{"compound": "Si: silicon with 1 B and 1 Sn added, and 3 Si removed, in charge state −1, structure adf9e2", "method": "DFT (r2SCAN)", "energy from the start [eV]": -1.18}